{"compound": "Hg₂CaB₆O₁₂", "space_group": "P1̄", "method": "HSE06, of the electrons alone, at long wavelengths", "refractive index": 1.662, "birefringence": 0.240}
{"compound": "lithium tantalum oxide LiTaO₂", "space_group": "P6₃/mmc", "method": "r2SCAN, of the electrons alone, at long wavelengths", "refractive index": 2.714, "birefringence": 1.156}
{"compound": "magnesium tungsten rhenium oxide Mg₂WRe₂O₁₂", "space_group": "Pbcn", "method": "r2SCAN, of the electrons alone, at long wavelengths", "refractive index": 1.608, "birefringence": 0.013}
{"compound": "lanthanum zinc gallium oxide LaZnGaO₄", "space_group": "I4̄", "method": "r2SCAN, of the electrons alone, at long wavelengths", "refractive index": 1.977, "birefringence": 0.049}
{"compound": "InBAs₂", "space_group": "I4̄2d", "method": "r2SCAN, of the electrons alone", "refractive index": 3.525, "birefringence": 0.194}
{"compound": "ordered Zr₀.₅Ti₀.₅S₂", "space_group": "P2/m", "method": "r2SCAN, of the electrons alone, at long wavelengths", "refractive index": 3.196, "birefringence": 1.290}
{"compound": "potassium methanoate", "space_group": "Imm2", "method": "r2SCAN, of the electrons alone, at long wavelengths", "refractive index": 1.431, "birefringence": 0.165}
{"compound": "gallium(III) fluoride", "space_group": "R3̄c", "method": "r2SCAN, of the electrons alone, at long wavelengths", "refractive index": 1.492, "birefringence": 0.009, "observed": "refractive index = 1.438 (at 589 nm)"}
{"compound": "zirconium tin oxide ZrSnO₄", "space_group": "Pnc2", "method": "r2SCAN, of the electrons alone, at long wavelengths", "refractive index": 2.103, "birefringence": 0.073}
{"compound": "sodium rhodium niobium oxide NaRh₂NbO₆", "space_group": "C2/m", "method": "r2SCAN, of the electrons alone", "refractive index": 2.332, "birefringence": 1.059}
{"compound": "aluminum niobium vanadium oxide AlNbV₂O₉", "space_group": "C2/m", "method": "r2SCAN, of the electrons alone, at long wavelengths", "refractive index": 2.294, "birefringence": 0.232}
{"compound": "PbTeF6", "space_group": "Fdd2", "method": "r2SCAN, of the electrons alone, at long wavelengths", "refractive index": 1.690, "birefringence": 0.027}
{"compound": "rubidium lithium aluminum fluoride Rb₂LiAlF₆", "space_group": "R3̄m", "method": "r2SCAN, of the electrons alone, at long wavelengths", "refractive index": 1.433, "birefringence": 0.003}
{"compound": "lithium bismuth bromide Li₃BiBr₆", "space_group": "R3", "method": "r2SCAN, of the electrons alone", "refractive index": 1.990, "birefringence": 0.012}
{"compound": "barium hexafluorostannate", "space_group": "R3̄", "method": "r2SCAN, of the electrons alone, at long wavelengths", "refractive index": 1.525, "birefringence": 0.030}
{"compound": "double perovskite TaScBa₂O₆", "method": "r2SCAN, of the electrons alone, at long wavelengths", "refractive index": 2.134, "birefringence": 0.000}